genthelvite (Zn4Be3Si3O12S): theory against experiment

Density
- calculated, r2SCAN: 3.73 g/cm³
- expt.: 3.59 g/cm³ (genthelvite, single crystal, natural crystal)
- expt.: 3.62 g/cm³ (genthelvite, measured specific gravity)